{"formula": "TaZnAl2", "sg": "I-4m2, #119", "xc": "DFT (PBEsol)", "ΔEf [eV/atom]": -0.19}
{"formula": "Sc4PtCo2Ga", "sg": "R-3m, #166", "xc": "hybrid DFT (HSE06)", "magnetic moment [μB/atom]": 0.26}
{"formula": "FeGeAl", "sg": "I4mm, #107", "xc": "DFT (r2SCAN)", "mean atomic volume [Å3/atom]": 13.0}
{"formula": "In2Sb2S3Te3", "sg": "P2/m", "xc": "optB88-vdW", "remark": "doubtful: it includes the strain energy of another functional's geometry", "ΔEf [eV/atom]": -0.33}
{"formula": "AuSbAs", "sg": "P213, #198", "xc": "SOGGA", "ΔEf [eV/atom]": -0.06}
{"formula": "Ru3ZnGe2", "sg": "P4/mmm", "case": "at 9 GPa", "xc": "DFT-LDA", "calculated bandgap [eV]": 0.00}
{"formula": "Ba2ScAuS6", "sg": "Fm-3m, #225", "xc": "hybrid DFT (HSE06)", "remark": "doubtful: it includes the strain energy of another functional's geometry", "ΔEf [eV/atom]": -1.13}
{"formula": "Sc6C", "sg": "P-31m, #162", "xc": "hybrid DFT (HSE06)", "mean atomic volume [Å3/atom]": 22.4}
{"formula": "Ti5NbIr6", "sg": "Immm, #71", "xc": "DFT (r2SCAN)", "calculated bandgap [eV]": 0.00}
{"formula": "Cs2Rb2AgAuP2", "sg": "C2, #5", "case": "under +1.2% shear between [010] and [100]", "xc": "DFT (r2SCAN)", "calculated bandgap [eV]": 1.25}
{"formula": "AgCoRhF6", "sg": "P312", "xc": "DFT (r2SCAN)", "a-axis length [Å]": 5.350, "c [Å]": 5.075, "density ρ [g cm⁻³]": 5.065, "⟨dNN⟩ [Å]": 2.049}
{"formula": "ordered ZrIrGa0.5Al0.5", "sg": "P-6m2, #187", "xc": "PET-OMAD-S (machine-learned potential)", "compression modulus [GPa]": 145}
{"formula": "Mg3Y3ZnSi2", "sg": "P-62m", "xc": "hybrid DFT (HSE06)", "D(E) averaged from about 0.2 eV below to about 0.2 eV above EF [states/eV per atom]": 0.387}
{"formula": "Pt3MoSe6Te2", "sg": "Pmm2, #25", "xc": "r2SCAN+rVV10", "remark": "doubtful: it includes the strain energy of another functional's geometry", "ΔEf [eV/atom]": -0.13}
{"formula": "Ir3Ge", "sg": "Pm-3m, #221", "case": "lattice parameters set to Ni3Ge values", "xc": "DFT (PBEsol)", "D(E) averaged from about 0.2 eV below to about 0.2 eV above EF [states/eV per atom]": 0.749, "mean Fermi speed [10⁵ m/s]": 3.590, "shear modulus (VRH average) [GPa]": 309.6, "Hill Young's modulus EH [GPa]": 838.2, "elastic stiffness constant C11 [GPa]": 1196, "elastic stiffness constant C12 [GPa]": 834.4}
{"formula": "C14H16Cu2N8S4", "sg": "P-1, #2", "case": "under an applied pressure of 0.5 GPa", "xc": "rVV10", "magnetic moment [μB/atom]": 0.05}
{"formula": "chalcopyrite CdSiAs2", "sg": "I-42d, #122", "case": "uniaxial [001] strain of +1%", "xc": "hybrid DFT (HSE06)", "mean atomic volume [Å3/atom]": 24.0}
{"formula": "Cs2LiVI6", "sg": "P-3m1", "xc": "HSEsol", "magnetic moment [μB/atom]": 0.20}
{"formula": "orthorhombic HgO", "case": "uniaxial [100] strain of +0.75%", "xc": "r2SCAN+D3(BJ)", "remark": "doubtful", "harmonic average of the effective mass of holes over crystal directions [m0]": 1.242}
{"formula": "Ag2FeCuP2O8", "sg": "P-4, #81", "case": "uniaxial [001] strain of +1.5%", "xc": "hybrid DFT (HSE06)", "remark": "doubtful: it relaxed to a cell whose proportions differ from the given one's by over 8%", "mean atomic volume [Å3/atom]": 14.2}
{"formula": "ReMo3SSe7", "sg": "P3m1", "xc": "rVV10", "magnetic moment [μB/atom]": 0.04}
{"formula": "Pb2Nd2ZnW2O12", "sg": "R-3, #148", "xc": "DFT (r2SCAN)", "maximum local spin moment [μ_B]": 2.670}
{"formula": "FrCrS2", "sg": "R-3m, #166", "case": "tetrahedral spin order", "xc": "BLYP+U", "remark": "doubtful", "relative energy (ferromagnetic start = 0) [meV per Cr atom]": 56.13}
{"formula": "Y4CoCuS2", "sg": "Amm2, #38", "case": "-3% biaxial strain parallel to (001)", "xc": "SevenNet-0 (machine-learned potential)", "strain energy [meV per atom]": 17.36, "mean in-plane stress σ∥ (positive = tensile) [GPa]": -4.710}
{"formula": "AgSb2S4", "sg": "R-3m, #166", "xc": "SCAN+rVV10", "mean atomic volume [Å3/atom]": 22.1}
{"formula": "Mg2Al2CdS6", "sg": "C2/m, #12", "xc": "PET-OMat-S (machine-learned potential)", "shear modulus (VRH average) [GPa]": 40.36, "Hill Young's modulus EH [GPa]": 99.14, "ν_VRH": 0.228, "polycrystalline longitudinal sound velocity [km s⁻¹]": 5.933, "speed of sound (shear waves, polycrystal) [km s⁻¹]": 3.521, "elastic Debye temperature θD [K]": 435.9}
{"formula": "Na9NTe3", "sg": "Pm-3m", "xc": "PET-MAD-S 1.6 (machine-learned potential)", "shear modulus (VRH average) [GPa]": 15.67, "Hill Young's modulus EH [GPa]": 38.36, "elastic stiffness constant C11 [GPa]": 40.84, "elastic stiffness constant C12 [GPa]": 14.33, "elastic stiffness constant C44 [GPa]": 17.52, "ν_VRH": 0.224}
{"formula": "Nb5B6", "sg": "Cmmm", "case": "-1.6% biaxial strain in the (100) plane", "xc": "DFT (r2SCAN)", "longest B–neighbour distance in the first coordination sphere [Å]": 1.900, "perpendicular strain ε⊥ along the (100) normal [%]": 0.874}
{"formula": "Pd7Au", "sg": "Fm-3m", "xc": "rSCAN", "D(E) averaged from about 0.2 eV below to about 0.2 eV above EF [states/eV per atom]": 1.767}
{"formula": "CSe2", "sg": "Pa-3", "xc": "PET-OMat-S (machine-learned potential)", "remark": "doubtful: it includes the strain energy of another functional's geometry", "energy per atom referenced to the Pnma structure [meV per atom]": -0.32}
{"formula": "TiRh6Al5", "sg": "Cmmm, #65", "xc": "PET-OMat-S (machine-learned potential)", "ΔEf [eV/atom]": -1.05}
{"formula": "Y5LiIn4", "sg": "P4/mmm", "case": "at 4 GPa", "xc": "SCAN", "D(E) averaged from about 0.2 eV below to about 0.2 eV above EF [states/eV per atom]": 0.614}